Calculated properties

formula, case, functional, remark, oxygen-17 quadrupolar coupling C_Q [MHz], η (EFG)
a-InGaZnO₄ (cooling rate 270 K/ps), "O atom (bonded to 2 In and 2 Ga at 1.85 to 2.48 Å), defect-free, quenched sample 6", r²SCAN, such values missed their lab check; a learned potential made the glass, -2.02, 0.70